formula	case	theory	remark	infrared intensity (per cell, field normal to the surface) [km/mol]
otherwise H-covered Si(110)	band of the bend of SiH bonded to three Si (mixed with the bend of SiH bonded to Ge and two Si; 2 modes per cell) at the reacting site after the step SiH2Cl2(g) → SiHCl2* + H* (at two bonded surface atoms (bare Ge and bare Ge)), 1.3 nm² cell	r2SCAN+rVV10	not checked against measurements; this method's intensities are noisy on Si and Ge, and weak ones by twofold or more; the product may have lower forms	0.8
α-cristobalite SiO₂(101) with a single-silanol density of 4.9 nm⁻²	band of the bend of CH bonded to two C (the 4th highest in wavenumber of 7 such; 2 modes per cell) at the reacting site after the step O-H* + SiPh(OMe)3 → O-SiPh(OMe)2* + MeOH, 1.6 nm² supercell	r2SCAN+rVV10	not checked against measurements; the product may have lower forms	0.0